Computed values

MgZnCd$_4$O$_6$ (Cm) | PBEsol | alloy formation enthalpy from the P31m parent compounds Mg$_5$ZnO$_6$ and ZnCd$_5$O$_6$: -5.720 meV per atom